According to r²SCAN, PbPd₄Sb₃ [No. 44] has a net moment of 0.00 μB per atom.
According to r²SCAN, Au₂Mg₅ [No. 194] has a net moment of 0.00 μB per atom.
According to r²SCAN, MoCr₇Ho₈O₃₂ [No. 23] (remark: 4f moments left out) has a net moment of 0.17 μB per atom.
According to r²SCAN, CaMn4O8 [P-1] has a net moment of 0.00 μB per atom.
According to r2SCAN+rVV10, Mg3Si4O10(O2) [Cc] has a net moment of 0.00 μB per atom.
According to r²SCAN, WV₇Ti₄O₂₈ [No. 146] (remark: the magnetic order is undecided) has a net moment of 0.01 μB per atom.
According to r2SCAN+rVV10, RhTe₇Se₃₂ [No. 1] has a net moment of 0.00 μB per atom.
At the r²SCAN level, 6H-perovskite Ru₂YBa₃O₉ shows a net moment of 0.00 μB per atom.
At the r²SCAN level, Pd3Bi [Pmma] shows a net moment of 0.00 μB per atom.
According to r²SCAN, Pd₂CoLa₆ [No. 14] (remark: the magnetic order is undecided) has a net moment of 0.12 μB per atom.
According to r2SCAN+rVV10, NbCd7Sn8Sb8As8 [P1] has a net moment of 0.00 μB per atom.
According to r2SCANh, Zn₈Cu₁₆Ge₇SiS₃₂ [No. 111] has a net moment of 0.00 μB per atom.
According to r²SCAN, HfTi2N4 [Pnma] has a net moment of 0.00 μB per atom.
According to r2SCAN+rVV10, AlNd₃Se₆ [No. 36] (remark: 4f moments left out) has a net moment of 0.00 μB per atom.
At the r²SCAN level, RhLaGe [No. 62] shows a net moment of 0.00 μB per atom.
According to r2SCAN+rVV10, Zr₅Sb₄ [No. 193] has a net moment of 0.00 μB per atom.
At the r²SCAN level, NiMgSb₂ [No. 164] shows a net moment of 0.00 μB per atom.
According to r²SCAN, Ni₇Sc₃Si₄ [No. 12] has a net moment of 0.00 μB per atom.
At the HSE level, Ag₂O₃ [No. 43] shows a net moment of 0.00 μB per atom.
According to r²SCAN, FeTaSi₂ [No. 71] has a net moment of 0.00 μB per atom.
At the r²SCAN level, Fe₂Ca₂O₇ [No. 227] shows a net moment of 0.54 μB per atom.
According to r2SCAN+rVV10, ZnTi₂N [No. 63] has a net moment of 0.00 μB per atom.
According to r2SCANh, AlZnON [No. 26] has a net moment of 0.00 μB per atom.
According to r2SCAN+U, Y2VSbO7 [Imma] (remark: the magnetic order is undecided) has a net moment of 0.18 μB per atom.
According to r²SCAN, Y16NiRu15O48 [P-1] (remark: the magnetic order is undecided) has a net moment of 0.17 μB per atom.
According to HSE06+D3, chalcopyrite GaAgSe₂ has a net moment of 0.00 μB per atom.
At the r²SCAN level, TiZr₁₅Si₁₆ [No. 8] shows a net moment of 0.00 μB per atom.
According to r²SCAN, IrCo [No. 141] has a net moment of 0.94 μB per atom.
According to r²SCAN, NiCo₃ [No. 194] has a net moment of 1.51 μB per atom.
At the r²SCAN level, Nb₄MgO₁₀ [No. 1] shows a net moment of 0.00 μB per atom.
According to r²SCAN, Hf₂Sb₃Te [No. 8] has a net moment of 0.00 μB per atom.
At the HSE level, NdGa3(BO3)4 [R32] (remark: 4f moments left out) shows a net moment of 0.00 μB per atom.